First-principles data

Within ωB97M-V//r2SCAN+rVV10, the reaction O-H* + Hf(NMe2)4 → O-Hf(NMe2)3* + HNMe2 (Hf(NMe2)4 = tetrakis(dimethylamido)hafnium) at a full inhibitor layer of (dimethylamino)trimethylsilane (bound by SiMe3(NMe2) + H* → SiC3H9* + C2H7N; 2.0 per nm²), less one molecule per cell, on β-Si3N4(0001) with 6.0 OH and 6.0 NH per nm² (1.50 nm² cell) (remark: not checked against measurements; the slab has a lower form) is found to have a ΔE, separated reactants → adsorbed products of -2.63 eV and an energy of the separated products relative to the separated reactants of -2.05 eV.
Within ωB97M-V//ωB97X-D3(BJ), the gas-phase dissociation Mo(OH)2⁻ → Mo(OH)⁻ + OH (remark: not checked against measurements) is found to have an energy change on dissociation at 0 K of 4.37 eV.
Within HSE, beryllium- and silicon-codoped wurtzite GaN, with 8.33% and 8.33% of cation sites occupied, respectively (0 GPa, Ga$_{40}$Be$_{4}$Si$_{4}$N$_{48}$ quasirandom supercell, single configuration, one polar domain) (remark: the same calculation in r2SCAN+rVV10 missed its lab check) is found to have a piezoelectric strain coefficient d$_{33}$ of 2.1 pm/V, a piezoelectric strain coefficient d$_{31}$ of -1.2 pm/V, a piezoelectric strain coefficient d$_{15}$ of -2.3 pm/V and a clamped-film piezoelectric coefficient d33,f along c of 1.54 pm/V.
A vacancy of C in 4H-SiC (P63mc) (in its lowest form at each charge) was studied in HSE (remark: it may have changed its form; not checked against measurements), where its defect level E(+1/0) − E$_{v}$, (001) biaxial strain of -2% equals 1.730 eV.